Simulation summary

| Crystal | Symmetry | System | Method | Remark | Electron affinity (EA) [eV] | experiment |
|---|---|---|---|---|---|---|
| LiBaAlF6 (11-20) surface | #149 | d_slab = 7.7 Å | vdW-DF-C09 | - | 1.49 | - |
| InGa3Al2P6 (1 0 0) surface | #5 | d_slab = 11.7 Å | DFT (PBEsol) | - | 4.39 | - |
| Ca2Nb2O7 | C2/m | (110) surface, 16.4 Å film | r2SCAN meta-GGA | - | 2.71 | - |
| CdIn4Sb4S (11-20) surface | #160 | d_slab = 6.8 Å | r2SCAN meta-GGA | - | 4.27 | - |
| Ba2CoB2O6 (1 0 0) surface | #12 | d_slab = 12.5 Å | HISS | not the ground state | 0.59 | - |
| SC16 gallium(III) arsenide (0 0 1) surface | #205 | d_slab = 6.9 Å | DFT (PBEsol) | - | 4.01 | GaAs (F-43m): electron affinity 4.07 eV (300 K) |
| RbTiSe2 | C2/c | (001) surface, 5.5 Å film | DFT (PBEsol) | - | 3.68 | - |
| ordered MoS0.5Se0.5Te | #8 | isolated sheet, number of layers: 2 | rVV10 | doubtful | 4.29 | - |